- cubic ZrPtGe (F$\bar{4}$3m): GW (G0W0 from PBE) computed lowest direct band-gap energy E$_{dir}$ 2.175 eV
- orthorhombic Ta$_{2}$O$_{5}$ (tantalum pentoxide) (Cmmm), ε$_{biax}$ = +1% in the (100) plane: PBEsol maximum distance from Ta to its first-shell neighbors 2.212 Å, out-of-plane strain normal to (100) -0.690 %
- monoclinic ordered Mg$_{0.875}$Zn$_{0.125}$O (P2/m): PBE cell length a 5.214 Å, unit-cell parameter b 3.013 Å, unit-cell parameter c 9.986 Å, density 3.907 g/cc, mean nearest-neighbor separation 2.120 Å, interaxial angle β in the conventional cell 100.0 °
- orthorhombic MnVO$_{4}$ (Cmmm): PET-OMat-S (machine-learned potential) atomic volume 10 Å^3/atom
- monoclinic TlAu$_{3}$S$_{2}$ (C2/m): PBE mean distance d$_{avg}$ of the 12 nearest atoms from the Tl site 3.610 Å
- HfZr2SiO8 (P-4m2): PBE directionally averaged hole effective mass (harmonic mean) 1.508 m_0
- orthorhombic ordered Sn$_{0.5}$Si$_{0.5}$O$_{2}$ (Pmma), using the GeSiO$_{4}$ cell parameters: PBE (remark: doubtful) directionally averaged hole effective mass (harmonic mean) 1.296 m_0
- tetragonal MnHg (P4/mmm), using the PdHg cell parameters: PBE bulk modulus B 83 GPa
- rhombohedral Li$_{2}$SnMoO$_{6}$ (R$\bar{3}$): TPSS CBM effective mass 1.11 m_0
- rhombohedral HgCdC$_{2}$O$_{6}$ (R$\bar{3}$), ε$_{biax}$ = +3% in the (0001) plane: PET-OMat-S+D3(BJ) (machine-learned potential) atomic volume 12 Å^3/atom
- orthorhombic AuTe₂I (#51), +3% biaxial strain in the (010) plane: r2SCAN strain energy 9.796 meV atom⁻¹, average in-plane stress (σ$_{xx}$ + σ$_{yy}$)/2 (tensile > 0) 1.571 GPa
- trigonal PtAuNi$_{2}$Si$_{2}$ (P3m1), ε$_{biax}$ = -0.5% in the (0001) plane: LDA N(E) within ~0.2 eV of E$_{F}$ 0.372 states/eV per atom, strain energy 0.513 meV atom⁻¹, average in-plane stress (σ$_{xx}$ + σ$_{yy}$)/2 (tensile > 0) -1.165 GPa